Computed values

When an isolated sheet of ordered InSe0.5S0.5 [P63mc] (3-layer slab) is calculated with DFT (LDA) (remark: doubtful), the valence band maximum below the vacuum level is 6.13 eV.
We ran DFT-HSE06 on a film, in (0001) orientation, of Al2O3 (slab thickness of about 9 Å) and found that its valence band maximum below the vacuum level is 7.91 eV.
When the (11-20) surface of CaHfO2F2 [R3m] (7.4 Å film) is calculated with DFT-PBEsol, the valence band maximum below the vacuum level is 5.57 eV.
When ordered Ga0.5Al0.5N(11-20) surface [P3m1] (4.7 Å thin film) is calculated with HSE06@PBE, the valence band maximum below the vacuum level is 6.32 eV.
We ran HSE06@PBE on the (100) surface of Li2GeO3 [Cmc21] (4.8 Å film) and found that its valence band maximum below the vacuum level is 7.34 eV.
When an isolated sheet of ZrSe3 [P21/m] (2-layer slab) is calculated with rev-vdW-DF2, the valence band maximum below the vacuum level is 5.40 eV.
We ran PBE+D3(BJ) on an isolated sheet of AgP2SbSe6 [C2] (1-layer-thick film) and found that its valence band maximum below the vacuum level is 5.35 eV.
When the (110) surface of LiSi2N3 [Cmc21] (4.6 Å film) is calculated with DFT-PBE, the valence band maximum below the vacuum level is 5.20 eV.
We ran DFT-PBE on phosphorus-site silicon (SiP) (site 1 of 3) in a sheet of GeP (sublattice concentration 1/18) (remark: doubtful) and found that its valence band maximum below the vacuum level is 5.75 eV.
When a sheet of 3R-MoSSe [R3m] (1 layer) is calculated with rVV10 (remark: doubtful), the valence band maximum below the vacuum level is 5.39 eV.
We ran PW91 on antifluorite Li2O(110) surface (14.7 Å thin film) and found that its valence band maximum below the vacuum level is 4.88 eV.
When an isolated sheet of Sb2Te3 [Pnma] (2-layer slab) is calculated with PBE+D3(BJ), the valence band maximum below the vacuum level is 4.57 eV.
We ran optB88-vdW on a sheet of AlN and found that its valence band maximum below the vacuum level is 5.57 eV.
When ordered In0.5Al0.5Sb(11-20) surface [P3m1] (9.1 Å thin film) is calculated with DFT (LDA), the valence band maximum below the vacuum level is 5.07 eV.
When Sb substituting for Ge in a sheet of GeTiO3 (16.7% Sb) is calculated with DFT-PBEsol (remark: doubtful), the valence band maximum below the vacuum level is 3.68 eV.
We ran DFT-PBE on zircon-type HfSiO4(110) surface (7.0 Å thin film) and found that its valence band maximum below the vacuum level is 7.84 eV.